First-principles data

DFT-r2SCAN run on HfV6Ge6 in P6/mmm, no. 191 finished: small-sphere absorption in water over the 400–700 nm range = 12 μm²/μm³, small-sphere absorption in water over the 700–1350 nm range = 4.7 μm²/μm³
DFT-r2SCAN run on Tl2YPuO6 in Fm-3m, no. 225 finished: E_f = -2.29 eV atom⁻¹